DFT results

cubic Mg2OsH6 (Fm-3m) ((111) biaxial strain, ε∥ = +2%, ε⊥ = 0) was studied in DFT (PBEsol), where its theoretical electronic band gap equals 3.18 eV.
Within MACE-MPA-0 (machine-learned potential), rhombohedral Ag2Cu3NiSn2 (R3m) is found to have a ΔEf of 0.08 eV atom⁻¹.
Within DFT (PBE), monoclinic Ca3In2N4 (C2/c) is found to have an avg. NN distance at the In site (4 neighbors) of 2.216 Å.
Within DFT (PBEsol), Pb2O3 (P21/c) (+1.2% uniaxial strain along [100]) is found to have a hole effective mass (harmonic mean over directions) of 2.633 mₑ, an E_strain of 0.694 meV per atom and an applied uniaxial stress (σ > 0 for tension) of 1.311 GPa.
TiTaW2N4 (P3m1) (at 4.5 GPa) was studied in PET-OMAD-S (machine-learned potential), where its volume per atom equals 11.7 Å^3/atom.
Within DFT-LDA, tetragonal PrFe2GaBi (I4mm) is found to have a ΔEf of -0.16 eV atom⁻¹.
Fe6GeSi (P4/mmm) was studied in r2SCAN meta-GGA, where its net spin moment equals 1.91 μB per atom.
Within SevenNet-l3i5 (machine-learned potential), tetragonal VCu2Ge (P4/mmm) is found to have a bulk modulus B of 156 GPa.
tetragonal TiNiSi2 (P4/mmm) (+1% uniaxial strain parallel to [001]) was studied in TPSS, where its D(E) averaged from about 0.2 eV below to about 0.2 eV above EF equals 0.471 states/eV per atom.
tetragonal VWO5 (I4mm) was studied in DFT (PBEsol), where its ΔEf equals -2.13 eV atom⁻¹.
Ta4Co7Ni (C2/m) was studied in DFT (PBEsol), where its ΔEf equals -0.26 eV atom⁻¹.
monoclinic Ga3Al5N3As5 (Cm) was studied in PET-OMat-S (machine-learned potential), where its bulk modulus B equals 76 GPa.